Computed values

clean C54-TiSi2(001) slab, surface Ti atom (bonded to 8 Si, and to Cl of the adsorbate; level with the adsorbate-free surface's top heavy atom; one of 2 alike) beside reacted SiMe2Cl2 (split into C2H6ClSi (on Si and Ti) and Cl (on Ti)), adsorption density 0.64 nm⁻²; PBEsol ΔSCF on r²SCAN+rVV10 geometries (remark: its lab check passed, but had no case like this; the thin slab distorts; the surface is metastable, as it has a lower form; other products may be lower); core-level Ti 2p3/2 binding-energy shift (relative to the substrate's own line): 0.58 eV
surface-hydroxylated anatase TiO2(001) (4.7 OH_t/nm²), surface Ti atom (bonded to 6 O; 1.5 Å below the adsorbate-free surface's top heavy atom) beside intact adsorbed trisilylamine, adsorption density 0.78 nm⁻²; HSE06 ΔSCF on r²SCAN+rVV10 geometries (remark: its lab check passed, but had no case like this; the real surface's full reconstruction is left out; less sure, as electrons probably drifted into a level that the hole pulls down; less sure for a transition metal in a compound); core-level Ti 2p3/2 binding-energy shift (relative to the substrate's own line): -0.23 eV
clean TiN(100) surface, Ti atom (in Cl2Ti; bonded to 2 Cl, and to N of the surface) of the adsorbed product of the step TiCl3* → TiCl2* + Cl* (earlier: TiCl4 dissociates at its bond to Cl), adsorption density 0.86 nm⁻²; r²SCAN ΔSCF on r²SCAN+rVV10 geometries (remark: not checked against measurements; the product may have lower forms; less sure for a transition metal in a compound); core-level Ti 2p3/2 binding-energy shift (relative to Ti bonded to 4 Cl in gaseous TiCl4, after adding the adsorbate-free surface's work function): -8.01 eV; initial-state part of the Ti 2p3/2 shift (relative to Ti bonded to 4 Cl in gaseous TiCl4, after adding the adsorbate-free surface's work function): -4.47 eV; final-state (screening) part of the Ti 2p3/2 shift (relative to Ti bonded to 4 Cl in gaseous TiCl4, after adding the adsorbate-free surface's work function): -3.54 eV